First-principles data

ScAg2Zn3 (P4/mmm)
functional: r²SCAN+rVV10
remark: the magnetic order is undecided
magnetic moment: 0.03 μB per atom

IrTeI (P-3m1)
functional: r²SCAN+rVV10
magnetic moment: 0.00 μB per atom

AcCuSb2 (P4/nmm)
functional: r²SCAN+rVV10
magnetic moment: 0.00 μB per atom

RbYO2 (R-3m)
functional: HSE06
magnetic moment: 0.00 μB per atom

SmSCl (Pmmn)
functional: r²SCAN+rVV10
remark: 4f moments left out
magnetic moment: 0.00 μB per atom

Zr2TcOs (Fm-3m)
functional: r²SCAN
magnetic moment: 0.00 μB per atom

ZrVO3(PO4) (P-3)
functional: r²SCAN
magnetic moment: 0.00 μB per atom

NaPtIn (P-62m)
functional: PBE
magnetic moment: 0.00 μB per atom